Simulation summary

At the r2SCAN+rVV10 level, the (11-1) surface of monoclinic Be<sub>3</sub>H<sub>2</sub>F<sub>4</sub> in C2, No. 5 shows a surface energy per unit area of 0.81 J m⁻².